Calculated properties

formula, case, functional, remark, "core-level C 1s binding energy (from the vacuum level of the adsorbate-free surface, calibrated to one measured line) [eV]"
clean m-HfO₂(1̄11), "C atom (in C3H5O2; bonded to 2 O and C) of reacted EtCOOH (split into C3H5O2 (on Hf) and H (on O)), surface coverage 0.76 nm⁻²", PBEsol ΔSCF on r2SCAN+rVV10 geometries, "its lab check passed, but had no case like this; other products may be lower; less sure, as electrons probably drifted into a level that the hole pulls down", 293.67